Computed values

We ran r²SCAN on MnLi3NaH6 (R-3m, No. 166) and found that its 3d orbital population per Mn atom (occupied states) is 6.2, its Mn 3d-band center vs. VBM (occupied states) is -1.22 eV, its 1s orbital population per H atom (occupied states) is 1.4 and its H 1s-band center vs. VBM (occupied states) is -4.00 eV.
We ran r²SCAN on AgPd9Y2 (P4/mmm, No. 123) and found that its 4d orbital population per Y atom (occupied states) is 1.9, its yttrium 4d band centre (filled states only, Fermi level at zero) is -2.86 eV, its 4d orbital population per Pd atom (occupied states) is 9.4, its palladium 4d band centre (filled states only, Fermi level at zero) is -2.45 eV, its 4d orbital population per Ag atom (occupied states) is 9.8 and its silver 4d band centre (filled states only, Fermi level at zero) is -4.28 eV.
We ran r²SCAN on Zr3TiZn4 (P4/mmm) and found that its 4d orbital population per Zr atom (occupied states) is 3.5, its zirconium 4d band centre (filled states only, Fermi level at zero) is -1.71 eV, its 3d orbital population per Ti atom (occupied states) is 3.2, its titanium 3d band centre (filled states only, Fermi level at zero) is -1.41 eV, its 3d orbital population per Zn atom (occupied states) is 9.9 and its zinc 3d band centre (filled states only, Fermi level at zero) is -7.30 eV.
We ran r2SCAN+rVV10 on C10H8O6Pb (C2/c, No. 15) and found that its 2p orbital population per C atom (occupied states) is 2.6, its C 2p-band center vs. VBM (occupied states) is -4.64 eV, its 2p orbital population per O atom (occupied states) is 4.7 and its O 2p-band center vs. VBM (occupied states) is -3.18 eV.